- W5Nb3 [R32]: PET-OMat-S (machine-learned potential) enthalpy of formation 0.10 eV per atom
- InPd2Sb [P-6m2]: optB88-vdW enthalpy of formation -0.34 eV per atom